Calculated properties

| formula | symmetry | theory | remark | highest zone-center phonon [cm⁻¹] |
|---|---|---|---|---|
| intermetallic La₂PtIn₅Ga₅ | I4̄m2 | PET-OMat-S (machine-learned potential) | without LO-TO splitting | 223 |